First-principles data

r²SCAN+rVV10 predicts that an m-Hf0.5Zr0.5O2 (111) slab in vacuum (P21/c, 5 cation layers) (layered Hf/Zr ordering, 1 adsorbed NH3 per face, 49 Å² surface cell) (remark: not checked against measurements) has an average M–NH3 bond length for surface NH3 coordinated to 1 cation of 2.32 Å, a mean net Bader charge of NH3 attached to 1 cation at the surface of 0.08 e, a mean bond length of surface oxygen with 2 cation neighbours of 2.02 Å, a mean QTAIM charge of surface O with 2 nearest-neighbour cations of -1.29 e, a mean bond length of surface oxygen with 3 cation neighbours of 2.15 Å and a mean QTAIM charge of surface O with 3 nearest-neighbour cations of -1.33 e.